{"compound": "the reaction AlClI3* → AlI3* + Cl* on Al/Cu-terminated η2-CuAl(001) (axes b < c < a)", "method": "optB88-vdW//rev-vdW-DF2", "remark": "this method puts whole depositions too far uphill", "reaction energy with each species adsorbed separately [eV]": -0.08}
{"compound": "β-Si3N4(0001) with 6.0 NH2 and 6.0 NH per nm²", "system": "etch step (*N)2SiF2 + HF(g) + HF(g) → (*N)SiF3 + *NH + HF(g) (HF breaking the Si-N back bond, with a second HF as the proton's relay; once the site has reacted with 1 HF; the site also has a dative bond to *NH2), 1.50 nm² cell", "method": "HSE06-D3(BJ)//r2SCAN+rVV10", "remark": "not checked against measurements", "reaction energy ΔE = E(separated products) − E(separated reactants) [eV]": -0.54, "reaction energy from the separated reactants to the adsorbed products, before desorption [eV]": -1.02}